Computed values

Task: estimate the scattering in proportion to the density of states in r2SCAN with spin-orbit coupling result for SrSnH6 in R-3m (temperature: 600, doping: 21).
Answer: Seebeck coefficient with 10²¹ holes per cm³ at 600 K, with scattering in proportion to the density of states 116 μV/K